## rhombohedral TaNb2C3 in R32, No. 155
revPBE results
lowest optical phonon at the zone centre (negative if imaginary): 142.3 cm⁻¹

## Sr2VPtO6 in P4/mmm
PET-OMat-S (machine-learned potential) results
lowest optical phonon at the zone centre (negative if imaginary): -251.9 cm⁻¹

## rhombohedral InGaSbAs in R3m, No. 160
r²SCAN results
lowest optical phonon at the zone centre (negative if imaginary): 42.08 cm⁻¹

## AgCuCl2 in P3m1, +3.6% biaxial strain in the (0001) plane, other dimensions held
MACE-MPA-0+D3(BJ) (machine-learned potential) results
lowest optical phonon at the zone centre (negative if imaginary): 31.77 cm⁻¹

## Mg3Cd3Zn2S8 in C2/m
PET-OMat-S (machine-learned potential) results
lowest optical phonon at the zone centre (negative if imaginary): 11.79 cm⁻¹

## trigonal InGaAl2P4 in P3m1, No. 156, -1.5% (0001) biaxial strain
PET-OMat-S (machine-learned potential) results
lowest optical phonon at the zone centre (negative if imaginary): 54.39 cm⁻¹

## Pb2Ti2P3Cl3 in P-6m2
PBE results
lowest optical phonon at the zone centre (negative if imaginary): -75.81 cm⁻¹

## 4H-CdTe in P63mc, No. 186
PBEsol results
lowest optical phonon at the zone centre (negative if imaginary): 23.66 cm⁻¹